Computed values

[GGA-PBEsol] Sr2PtZnN (P4/mmm), lattice fixed to that of Sr2NiZnN: nearest-neighbor distance averaged over all atoms = 2.426 Å, Pt-site bond length averaged over the 2 nearest neighbours = 1.778 Å
[r2SCAN meta-GGA] ordered Ga0.6In0.4Bi (I-4m2), under biaxial strain of +2.4% in the (100) plane, other dimensions fixed: nearest-neighbor distance averaged over all atoms = 2.839 Å, distance from gallium to the closest atom in its first coordination shell = 2.807 Å, maximum distance from Ga to its first-shell neighbors = 2.831 Å
[r2SCAN meta-GGA] Zn2GeO4 (I-42m), on the lattice of Zn2SiO4: nearest-neighbor distance averaged over all atoms = 1.804 Å, Ge-site bond length averaged over the 4 nearest neighbours = 1.748 Å
[r2SCAN meta-GGA] Hf3NbC4 (Pm-3m), lattice fixed to that of Hf3ZrC4: nearest-neighbor distance averaged over all atoms = 2.329 Å, Nb-site bond length averaged over the 6 nearest neighbours = 2.329 Å
[r2SCAN meta-GGA] Ca2AuO2Br (R-3m), under biaxial strain of -4.5% in the (0001) plane, other dimensions fixed: nearest-neighbor distance averaged over all atoms = 2.228 Å, distance from oxygen to the closest atom in its first coordination shell = 2.001 Å, maximum distance from O to its first-shell neighbors = 2.180 Å
[GGA-PBEsol] ordered In0.5Ga0.5S0.5Te0.5 (Pm), under biaxial strain of +2% in the (001) plane, other dimensions fixed: nearest-neighbor distance averaged over all atoms = 2.540 Å, distance from sulfur to the closest atom in its first coordination shell = 2.335 Å, maximum distance from S to its first-shell neighbors = 2.576 Å
[GGA-PBEsol] Co2Si (dicobalt silicide) (Fm-3m), lattice fixed to that of Ir2Si: nearest-neighbor distance averaged over all atoms = 2.423 Å, Co-site bond length averaged over the 4 nearest neighbours = 2.423 Å
[r2SCAN+rVV10] TaWSe3Te (P3m1), under biaxial strain of +3% in the (0001) plane, other dimensions fixed: nearest-neighbor distance averaged over all atoms = 2.621 Å, distance from selenium to the closest atom in its first coordination shell = 2.587 Å, maximum distance from Se to its first-shell neighbors = 2.588 Å